Calculations on the aqueous-phase ligand exchange equilibrium [In(H₂O)₆]³⁺ + C₂H₃N ⇄ [In(C₂H₃N)(H₂O)₅]³⁺ + H₂O (ligand, in any protonation state: acetonitrile) with DLPNO-CCSD(T)/CBS//B3LYP-D4 plus ωB97M-V/SMD solvation with no outer waters (remark: the same calculation in ωB97M-V/SMD missed its lab check; the method's mean absolute error on like measurements is 9.5 log units) yield a log₁₀ K_bind (25 °C) of -2.3.
With ωB97M-V/SMD//B3LYP-D4 with no outer waters, we obtain for the aqueous equilibrium [MoF(H2O)5]²⁺ + F⁻ ⇌ [MoF2(H2O)4]⁺ + H2O (remark: this method missed its lab check; the method's mean absolute error on like measurements is 8.1 log units) a log₁₀ K_bind (25 °C) of 19.2 and a ΔG°_rxn(25 °C) of -109.4 kJ/mol.
Calculations on the aqueous equilibrium [Zn(H2PO4)(H2O)5]⁺ + H2PO4⁻ ⇌ [Zn(H2PO4)2(H2O)3] + 2 H2O (ligand, in any protonation state: phosphate) with ωB97M-V/SMD//B3LYP-D4 with no outer waters (remark: this method missed its lab check; the method's mean absolute error on like measurements is 8.1 log units) yield a log₁₀ K_bind (25 °C) of 5.3 and a ΔG°_rxn(25 °C) of -30.5 kJ/mol.
With DLPNO-CCSD(T)/CBS//B3LYP-D4 plus ωB97M-V/SMD solvation with no outer waters, we obtain for the binding of C₆H₄O₂²⁻ to [In(H₂O)₆]³⁺ in water to give [In(C₆H₄O₂)(H₂O)₄]⁺ and 2 H₂O (ligand, in any protonation state: catecholate) (remark: the same calculation in ωB97M-V/SMD missed its lab check; the method's mean absolute error on like measurements is 9.5 log units) a log₁₀ K_bind (25 °C) of 40.3.
With ωB97M-V/C-PCM//B3LYP-D4 with no outer waters, we obtain for the reaction [Au(H₂O)₂]⁺ + C₃H₃N₂⁻ ⇌ [Au(C₃H₄N₂)(OH)] + H₂O in water (ligand, in any protonation state: pyrazole) (remark: the same calculation in ωB97M-V/SMD missed its lab check) a log₁₀ K_bind (25 °C) of 29.3.
With PBE0-D3(BJ)/SMD//B3LYP-D4 with no outer waters, we obtain for the aqueous-phase ligand exchange equilibrium [Au(H₂O)₄]³⁺ + C₃H₄N₂ ⇄ [Au(C₃H₄N₂)(H₂O)₃]³⁺ + H₂O (ligand, in any protonation state: pyrazole) (remark: the same calculation in ωB97M-V/SMD missed its lab check; the method's mean absolute error on like measurements is 8.8 log units) a log₁₀ K_bind (25 °C) of 16.9.
With PBE0-D3(BJ)/SMD//B3LYP-D4 with no outer waters, we obtain for the reaction [Ni(H₂O)₆]²⁺ + HO₂⁻ ⇌ [Ni(HO₂)(H₂O)₅]⁺ + H₂O in aqueous solution (ligand, in any protonation state: peroxide) (remark: the same calculation in ωB97M-V/SMD missed its lab check; the method's mean absolute error on like measurements is 8.8 log units) a log₁₀ K_bind (25 °C) of 11.5.
Calculations on the reaction [Fe(H₂O)₆]²⁺ + CN⁻ ⇌ [Fe(CN)(H₂O)₅]⁺ + H₂O in aqueous solution (ligand, in any protonation state: cyanide) with ωB97M-V/SMD//B3LYP-D4 with no outer waters (remark: this method missed its lab check; the method's mean absolute error on like measurements is 8.1 log units) yield a log₁₀ K_bind (25 °C) of 9.3 and a ΔG°_rxn(25 °C) of -53.0 kJ/mol.
With ωB97M-V/C-PCM//B3LYP-D4 with no outer waters, we obtain for the aqueous complexation reaction [Mn(NH₃)₂(H₂O)₄]2+ + NH₃ = [Mn(NH₃)₃(H₂O)₃]2+ + H₂O (remark: the same calculation in ωB97M-V/SMD missed its lab check) a log₁₀ K_bind (25 °C) of 2.1.
With r²SCAN-D4/SMD//B3LYP-D4 with 12 explicit outer waters, we obtain for the aqueous equilibrium [Ga(H2O)6]³⁺ + C2H4NO2⁻ ⇌ [Ga(C2H4NO2)(H2O)4]²⁺ + 2 H2O (ligand, in any protonation state: acetohydroxamate) (remark: the same calculation in ωB97M-V/SMD missed its lab check; the method's mean absolute error on like measurements is 1.9 log units) a log₁₀ K_bind (25 °C) of 11.9.
With ωB97M-V/SMD//B3LYP-D4 with 12 explicit outer waters, we obtain for the aqueous-phase ligand substitution [Sn(H₂O)₅]²⁺ + C₃H₃N₂⁻ → [Sn(C₃H₄N₂)(OH)(H₂O)₂]⁺ + 2 H₂O (ligand, in any protonation state: pyrazole) (remark: this method missed its lab check; the method's mean absolute error on like measurements is 1.8 log units) a log₁₀ K_bind (25 °C) of 12.0 and a ΔG°_rxn(25 °C) of -68.2 kJ/mol.
With r²SCAN-D4/SMD//B3LYP-D4 with no outer waters, we obtain for the binding of C₂H₆O₇P₂²⁻ to [Sc(H₂O)₇]³⁺ in water to give [Sc(C₂H₆O₇P₂)(H₂O)₅]⁺ and 2 H₂O (ligand, in any protonation state: 1-hydroxyethane-1,1-diphosphonate) (remark: the same calculation in ωB97M-V/SMD missed its lab check; the method's mean absolute error on like measurements is 8.8 log units) a log₁₀ K_bind (25 °C) of 22.2.
Calculations on the binding of C₂H₆O₇P₂²⁻ to [Cr(H₂O)₆]³⁺ in water to give [Cr(C₂H₆O₇P₂)(H₂O)₄]⁺ and 2 H₂O (ligand, in any protonation state: 1-hydroxyethane-1,1-diphosphonate) with ωB97M-V/SMD//B3LYP-D4 with no outer waters (remark: this method missed its lab check; the method's mean absolute error on like measurements is 8.1 log units) yield a log₁₀ K_bind (25 °C) of 26.3 and a ΔG°_rxn(25 °C) of -150.1 kJ/mol.
With LC-ωPBE-D3(BJ)/SMD//B3LYP-D4 with no outer waters, we obtain for the aqueous equilibrium [Fe(H2O)6]³⁺ + P2O7⁴⁻ ⇌ [Fe(HP2O7)(OH)(H2O)3]⁻ + 2 H2O (ligand, in any protonation state: pyrophosphate) (remark: the same calculation in ωB97M-V/SMD missed its lab check; the method's mean absolute error on like measurements is 8.8 log units) a log₁₀ K_bind (25 °C) of 51.4.
Calculations on the aqueous equilibrium [Cu(H2O)6]²⁺ + NH2OH ⇌ [Cu(NH2OH)(H2O)5]²⁺ + H2O (ligand, in any protonation state: hydroxylamine) with r²SCAN-D4/SMD//B3LYP-D4 with no outer waters (remark: the same calculation in ωB97M-V/SMD missed its lab check; the method's mean absolute error on like measurements is 8.8 log units) yield a log₁₀ K_bind (25 °C) of 6.8.
With PBE0-D3(BJ)/SMD//B3LYP-D4 with no outer waters, we obtain for [Cu(H₂O)₄]⁺(aq) + CH₂N₅⁻(aq) ⇌ [Cu(CH₂N₅)(H₂O)](aq) + 3 H₂O (ligand, in any protonation state: 5-aminotetrazolate) (remark: the same calculation in ωB97M-V/SMD missed its lab check; the method's mean absolute error on like measurements is 8.8 log units) a log₁₀ K_bind (25 °C) of 11.6.
With DLPNO-CCSD(T)/CBS//B3LYP-D4 plus ωB97M-V/SMD solvation with no outer waters, we obtain for the aqueous equilibrium [Zn(C2H4NO2)(H2O)4]⁺ + C2H4NO2⁻ ⇌ [Zn(C2H4NO2)2(H2O)2] + 2 H2O (ligand, in any protonation state: glycinate) (remark: the same calculation in ωB97M-V/SMD missed its lab check; the method's mean absolute error on like measurements is 9.5 log units) a log₁₀ K_bind (25 °C) of 11.7.
Calculations on the aqueous-phase ligand exchange equilibrium [In(H₂O)₆]³⁺ + C₂H₄N₄ ⇄ [In(C₂H₄N₄)(H₂O)₅]³⁺ + H₂O (ligand, in any protonation state: 3-amino-1,2,4-triazole) with DLPNO-CCSD(T)/CBS//B3LYP-D4 plus ωB97M-V/SMD solvation with no outer waters (remark: the same calculation in ωB97M-V/SMD missed its lab check; the method's mean absolute error on like measurements is 9.5 log units) yield a log₁₀ K_bind (25 °C) of 4.0.
With r²SCAN-D4/SMD//B3LYP-D4 with no outer waters, we obtain for the binding of C₄H₄O₆²⁻ to [Ga(H₂O)₆]³⁺ in water to give [Ga(C₄H₄O₆)(H₂O)₄]⁺ and 2 H₂O (ligand, in any protonation state: L-tartrate) (remark: the same calculation in ωB97M-V/SMD missed its lab check; the method's mean absolute error on like measurements is 8.8 log units) a log₁₀ K_bind (25 °C) of 19.8.
Calculations on the aqueous equilibrium [Ni(H2O)6]²⁺ + P2O7⁴⁻ ⇌ [Ni(P2O7)(H2O)4]²⁻ + 2 H2O (ligand, in any protonation state: pyrophosphate) with ωB97M-V/SMD//B3LYP-D4 with 12 explicit outer waters (remark: this method missed its lab check; the method's mean absolute error on like measurements is 1.8 log units) yield a log₁₀ K_bind (25 °C) of 14.0 and a ΔG°_rxn(25 °C) of -79.9 kJ/mol.
With ωB97M-V/SMD//B3LYP-D4 with 12 explicit outer waters, we obtain for the aqueous equilibrium [Ru(H2O)6]³⁺ + P2O7⁴⁻ ⇌ [Ru(P2O7)(H2O)4]⁻ + 2 H2O (ligand, in any protonation state: pyrophosphate) (remark: this method missed its lab check; the method's mean absolute error on like measurements is 1.8 log units) a log₁₀ K_bind (25 °C) of 19.2 and a ΔG°_rxn(25 °C) of -109.8 kJ/mol.
With DLPNO-CCSD(T)/CBS//B3LYP-D4 plus ωB97M-V/SMD solvation with no outer waters, we obtain for the aqueous equilibrium [Sn(H2O)5]²⁺ + C2H3O2⁻ ⇌ [Sn(C2H4O2)(OH)(H2O)2]⁺ + 2 H2O (ligand, in any protonation state: acetate) (remark: the same calculation in ωB97M-V/SMD missed its lab check; the method's mean absolute error on like measurements is 9.5 log units) a log₁₀ K_bind (25 °C) of 11.8.
With r²SCAN-D4/SMD//B3LYP-D4 with no outer waters, we obtain for the aqueous complexation reaction [Zn(H₂O)₆]2+ + CH₄N₂S = [Zn(CH₄N₂S)(H₂O)₅]2+ + H₂O (ligand, in any protonation state: thiourea) (remark: the same calculation in ωB97M-V/SMD missed its lab check; the method's mean absolute error on like measurements is 8.8 log units) a log₁₀ K_bind (25 °C) of -0.3.
Calculations on the reaction [Ce(HO₂)(H₂O)₆]²⁺ + HO₂⁻ ⇌ [Ce(HO₂)₂(H₂O)₅]⁺ + H₂O in aqueous solution (ligand, in any protonation state: peroxide) with ωB97M-V/SMD//B3LYP-D4 with 12 explicit outer waters (remark: this method missed its lab check; the method's mean absolute error on like measurements is 1.8 log units) yield a log₁₀ K_bind (25 °C) of 4.4 and a ΔG°_rxn(25 °C) of -25.2 kJ/mol.
With ωB97M-V/SMD//B3LYP-D4 with no outer waters, we obtain for the aqueous equilibrium [Ni(H2O)6]²⁺ + HPO4²⁻ ⇌ [Ni(HPO4)(H2O)5] + H2O (ligand, in any protonation state: phosphate) (remark: this method missed its lab check; the method's mean absolute error on like measurements is 8.1 log units) a log₁₀ K_bind (25 °C) of 14.0 and a ΔG°_rxn(25 °C) of -80.0 kJ/mol.
Calculations on the aqueous equilibrium [Cr(H2O)6]³⁺ + C2H4O7P2⁴⁻ ⇌ [Cr(C2H4O7P2)(H2O)4]⁻ + 2 H2O (ligand, in any protonation state: 1-hydroxyethane-1,1-diphosphonate) with r²SCAN-D4/SMD//B3LYP-D4 with no outer waters (remark: the same calculation in ωB97M-V/SMD missed its lab check; the method's mean absolute error on like measurements is 8.8 log units) yield a log₁₀ K_bind (25 °C) of 54.1.
Calculations on the aqueous-phase ligand substitution [Co(H₂O)₆]²⁺ + C₂H₄NO₂⁻ → [Co(C₂H₄NO₂)(H₂O)₄]⁺ + 2 H₂O (ligand, in any protonation state: glycinate) with r²SCAN-D4/SMD//B3LYP-D4 with 12 explicit outer waters (remark: the same calculation in ωB97M-V/SMD missed its lab check; the method's mean absolute error on like measurements is 1.9 log units) yield a log₁₀ K_bind (25 °C) of 6.7.
Calculations on the aqueous complexation reaction [Pd(NH₃)₃(H₂O)]2+ + NH₃ = [Pd(NH₃)₄]2+ + H₂O with DLPNO-CCSD(T)/CBS//B3LYP-D4 plus ωB97M-V/SMD solvation with no outer waters (remark: the same calculation in ωB97M-V/SMD missed its lab check; the method's mean absolute error on like measurements is 9.5 log units) yield a log₁₀ K_bind (25 °C) of 10.1.
With r²SCAN-D4/SMD//B3LYP-D4 with 12 explicit outer waters, we obtain for the aqueous equilibrium [Au(NH3)(H2O)]⁺ + NH3 ⇌ [Au(NH3)2]⁺ + H2O (remark: the same calculation in ωB97M-V/SMD missed its lab check; the method's mean absolute error on like measurements is 1.9 log units) a log₁₀ K_bind (25 °C) of 11.1.
With PBE0-D3(BJ)/SMD//B3LYP-D4 with no outer waters, we obtain for the aqueous equilibrium [Cu(H2O)4]⁺ + C5H7O2⁻ ⇌ [Cu(C5H7O2)(H2O)] + 3 H2O (ligand, in any protonation state: acetylacetonate) (remark: the same calculation in ωB97M-V/SMD missed its lab check; the method's mean absolute error on like measurements is 8.8 log units) a log₁₀ K_bind (25 °C) of 11.4.
Calculations on the aqueous-phase displacement of H₂O from the [YCl(H₂O)₇]²⁺ ion by Cl⁻ to form [YCl₂(H₂O)₆]⁺ with ωB97M-V/SMD//B3LYP-D4 with no outer waters (remark: this method missed its lab check; the method's mean absolute error on like measurements is 8.1 log units) yield a log₁₀ K_bind (25 °C) of 5.1 and a ΔG°_rxn(25 °C) of -28.9 kJ/mol.
Calculations on the aqueous complexation reaction [Y(H₂O)₈]³⁺ + Cl⁻ = [YCl(H₂O)₇]²⁺ + H₂O with DLPNO-CCSD(T)/CBS//B3LYP-D4 plus ωB97M-V/SMD solvation with no outer waters (remark: the same calculation in ωB97M-V/SMD missed its lab check; the method's mean absolute error on like measurements is 9.5 log units) yield a log₁₀ K_bind (25 °C) of 7.2.